Calculated properties

## VSbO5 (space group P2/c)
r²SCAN+rVV10 results
calculated bandgap: 1.7 eV

## double perovskite Ba2YSbO6 (space group Fm-3m), start: r²SCAN
GW (G0W0 from r²SCAN) results
calculated bandgap: 6.3 eV